Calculations on the (775) surface of Co (space group Fm-3m) (unreconstructed, vicinal to (111)) with LDA on rescaled PBEsol geometries (remark: not checked against measurements) yield a surface energy γ of 2.90 J m-2. In experiments on Co (Fm-3m), the mean surface energy is 2.282 J/m² (high temperature, near melting point). Calculations on a free-standing (111) film of 10 cation layers cut from polar orthorhombic (Pca21) Hf0.5Zr0.5O2 (polar axis c, Hf and Zr in alternate planes, with 1 × (OH⁻ added on the positive face and H⁺ added on the negative face) per 45 Å² cell) with LDA on r2SCAN+rVV10 geometries (remark: not checked against measurements) yield a surface energy γ (mean of both faces, relative to the crystal and free H2O at 0 K) of 1.14 J m-2, an E_rel w.r.t. monoclinic P21/c bulk and H2O(g) at 0 K of 204.5 meV per cation, a bulk energy of the parent phase with respect to monoclinic P21/c bulk of 43.3 meV per cation and a total-energy change per pair of compensating surface charges, relative to the bare film, with H2O consumed (negative if favored) of -3.432 eV. Calculations on a free-standing (010) slab of polar orthorhombic (Pca21) HfO2 with 6 cation layers (polar axis c, with 2 × (O replaced by 2 F) on each face per 26 Å² cell) with PBEsol on r2SCAN+rVV10 geometries (remark: not checked against measurements; it may have no barrier to the lower form; only metastable) yield a surface energy γ (mean of both faces, relative to the crystal and free HF and H2O at 0 K) of -0.96 J m-2, an energy with respect to the bulk monoclinic (P21/c) phase and isolated HF and H2O molecules at 0 K of -202.4 meV per cation and an unsigned vacuum potential jump ΔV_vac between opposite faces of 0.00 eV.